First-principles data

When interstitial F in MgZnSe2 (space group P-4m2) (an ordered alloy) is calculated with r2SCAN+rVV10, the fluorine Bader net charge at a total defect charge of +1 is -0.92 e and the fluorine Bader net charge at a total defect charge of -1 is -0.94 e.